Calculated properties

* the aqueous cleavage of the Si-N bond of Si(NH2)2(OH)-N(SiH3)2 (a cluster model of silicon nitride) by HF with H3PO4, 3 further explicit waters, etchant at 1 mol/L, its parts already together, associative path: ωB97M-V/SMD//B3LYP-D4 (remark: this method missed its lab check; in ωB97M-V/SMD it lies below a neighboring minimum, so is no barrier from that side) Gibbs energy of the first transition state relative to the separated reactants (Si-O forms, 25 °C) 0.5 kJ/mol
* aqueous cleavage of the Si-N bond of Si(NH2)F2-N(SiH3)2 (a cluster model of silicon nitride) by the HO2⁻ anion with its O-O bond intact, 3 further explicit waters, etchant at 1 mol/L, associative path: r²SCAN-D4/SMD//B3LYP-D4 (remark: this method missed its lab check; no saddle was found, so a constrained structure stands in for it) Gibbs energy of the first transition state relative to the separated reactants (Si-O forms, 25 °C) 23.8 kJ/mol
* acid hydrolysis of the P-O bond in PH(O)(OCH2CH3)-OCH2CH3 by aqueous H3O⁺, 3 further explicit waters, etchant at 1 mol/L, associative path: ωB97M-V/SMD//B3LYP-D4 (remark: this method missed its lab check; probably too high, as the hydronium must stay beside the bond) Gibbs energy of the first transition state relative to the separated reactants (P-O forms and 2 H transfers, 25 °C) 116.1 kJ/mol, Gibbs energy of the product complex relative to the separated reactants (25 °C) 23.2 kJ/mol
* aqueous hydrolytic cleavage of the Si–Si bond of SiH3–SiH3 by water, a molecular cluster model of silicon, 4 further explicit waters, in pure water, associative path: ωB97M-V/C-PCM//B3LYP-D4 (remark: this method missed its lab check; in ωB97M-V/SMD it lies below a neighboring minimum, so is no barrier from that side) Gibbs energy of the first transition state relative to the separated reactants (Si-O forms and 2 H transfers, 25 °C) 122.9 kJ/mol
* H3O⁺-assisted cleavage of the In–O bond by HF in water for the In(OH)2(H2O)-OIn(OH)2(H2O) cluster model of In2O3, 3 further explicit waters, etchant at 1 mol/L, its parts already together, a path on which the metal first binds the new group: ωB97M-V/SMD//B3LYP-D4 (remark: this method missed its lab check; includes the metal's uptake of water; the metal may hold too few waters; forms with a further bridge, which can be much lower, were left out) Gibbs energy of the first transition state relative to the separated reactants (In-F forms, 25 °C) -111.3 kJ/mol, Gibbs energy of the second transition state relative to the separated reactants (2 H transfers, 25 °C) -102.8 kJ/mol, Gibbs energy of the second intermediate relative to the separated reactants (with the bond whole and a new group other than water on the metal, 25 °C) -110.3 kJ/mol, Gibbs energy of the third transition state relative to the separated reactants (In-O breaks, 25 °C) -107.8 kJ/mol, Gibbs energy of the product complex relative to the separated reactants (25 °C) -127.0 kJ/mol
* the aqueous cleavage of the Ge-O bond of GeH(SiH3)2-OH (a cluster model of SiGe) by F⁻, 3 further explicit waters, etchant at 1 mol/L, associative path: PBE0-D3(BJ)/SMD//B3LYP-D4 (remark: this method missed its lab check; no saddle was found, so a constrained structure stands in for it) Gibbs energy of the first transition state relative to the separated reactants (Ge-F forms, 25 °C) 63.0 kJ/mol